Simulation summary

With r2SCAN, we obtain for Y<sub>3</sub>PtGe<sub>3</sub> (C2/m) an imaginary part of the interband dielectric function at 0.5 eV of 38, an imaginary part of the interband dielectric function at 0.75 eV of 42, an imaginary part of the interband dielectric function at 1 eV of 30, an imaginary part of the interband dielectric function at 1.25 eV of 16, an imaginary part of the interband dielectric function at 1.5 eV of 13 and an imaginary part of the interband dielectric function at 2 eV of 14.
Calculations on Co<sub>2</sub>WAl (P4/mmm) with r2SCAN yield an imaginary part of the interband dielectric function at 3 eV of 18 and an imaginary part of the interband dielectric function at 5 eV of 13.
With r2SCAN, we obtain for ThRhH6 (R-3m) an imaginary part of the interband dielectric function at 0.5 eV of 5.5, an imaginary part of the interband dielectric function at 0.75 eV of 15, an imaginary part of the interband dielectric function at 1 eV of 12, an imaginary part of the interband dielectric function at 1.25 eV of 4.3, an imaginary part of the interband dielectric function at 1.5 eV of 2.7 and an imaginary part of the interband dielectric function at 2 eV of 2.8.
Calculations on Ag<sub>2</sub>Au<sub>2</sub>Zn (Cmc2<sub>1</sub>) with r2SCAN yield an imaginary part of the interband dielectric function at 0.5 eV of 116, an imaginary part of the interband dielectric function at 0.75 eV of 79, an imaginary part of the interband dielectric function at 1 eV of 38, an imaginary part of the interband dielectric function at 1.25 eV of 24, an imaginary part of the interband dielectric function at 1.5 eV of 16 and an imaginary part of the interband dielectric function at 2 eV of 8.0.